First-principles data

Calculations on Ga2AsSb (space group P3m1) with DFT-HSE06 yield a calculated bandgap energy of 0.0 eV. Measurements on GaAs0.5Sb0.5 (alloy, F-43m) find a band gap of 0.81 eV.

Calculations on barium tungstate (space group Cmcm) with r²SCAN50 yield a calculated bandgap energy of 6.4 eV.

Calculations on xenon (space group Fm-3m) (at 4 GPa) with HSE06+D3 yield a calculated bandgap energy of 7.6 eV. Experiment gives Xe (solid, Fm-3m) at ambient pressure a band gap of 9.33 eV.

With DFT-HSE06, we obtain for Pt2Ge3 (space group P63/mmc) a calculated bandgap energy of 0.0 eV.